Simulation summary

WC gives CdZn₅S₄Se₂ [P3m1] (under +1.12% shear between [112̄0] and [11̄00]) an energy difference ΔE with respect to the unstrained lattice of 0.208 meV/atom and a τ_shear of 0.272 GPa.
PET-OMat-S (machine-learned potential) predicts that K₃Na₆As₂P [Immm] (biaxially strained by +3% in the (010) plane) has an energy difference ΔE with respect to the unstrained lattice of 4.615 meV/atom and an avg. in-plane stress (+ = tension) of 0.947 GPa.
PET-OMat-S (machine-learned potential) gives BaP₃ [C2/m] (biaxially strained by +1% in the (100) plane) an energy difference ΔE with respect to the unstrained lattice of 1.093 meV/atom and an avg. in-plane stress (+ = tension) of 0.697 GPa.
r²SCAN gives Cs₂SrPb₂Se₄ [C2/m] (biaxially strained by -1% in the (001) plane) an energy difference ΔE with respect to the unstrained lattice of 0.956 meV/atom and an avg. in-plane stress (+ = tension) of -0.422 GPa.
PBEsol predicts that GaAl₂B₂N₅ [R3m] (biaxially strained by -2.25% in the (0001) plane) has an energy difference ΔE with respect to the unstrained lattice of 15.74 meV/atom and an avg. in-plane stress (+ = tension) of -13.00 GPa.
rev-vdW-DF2 predicts that trigonal selenium [P3₁21] (biaxially strained by +1.5% in the (0001) plane) has an energy difference ΔE with respect to the unstrained lattice of 0.786 meV/atom and an avg. in-plane stress (+ = tension) of 0.401 GPa.
r2SCAN+D3(BJ)-ATM predicts that KAsF₄ [C2] (biaxially strained by +1.5% in the (001) plane) has an energy difference ΔE with respect to the unstrained lattice of 0.672 meV/atom and an avg. in-plane stress (+ = tension) of 0.418 GPa.
PBEsol gives SiCN₂ [Pmn2₁] (biaxially strained by +3% in the (001) plane, cell otherwise fixed) an energy difference ΔE with respect to the unstrained lattice of 27.31 meV/atom and an avg. in-plane stress (+ = tension) of 15.74 GPa.
PBEsol predicts that chalcopyrite copper aluminum diselenide (biaxially strained by -2% in the (100) plane) has an energy difference ΔE with respect to the unstrained lattice of 4.682 meV/atom and an avg. in-plane stress (+ = tension) of -1.786 GPa.
AM05 predicts that GaAl2B2Sb5 [R3m] (-1% uniaxial strain along [0001]) has an energy difference ΔE with respect to the unstrained lattice of 1.022 meV/atom and a uniaxial stress (tension positive) of -1.322 GPa.
rev-vdW-DF2 gives LuMgNO [P4/mmm] (biaxially strained by +3% in the (110) plane, cell otherwise fixed) an energy difference ΔE with respect to the unstrained lattice of 25.17 meV/atom and an avg. in-plane stress (+ = tension) of 10.42 GPa.
SevenNet-l3i5 (machine-learned potential) gives Mg₂SiO₄ (magnesium orthosilicate) [P3̄m1] (+2.4% uniaxial strain parallel to [11̄00]) an energy difference ΔE with respect to the unstrained lattice of 2.105 meV/atom and a uniaxial stress (tension positive) of 2.494 GPa.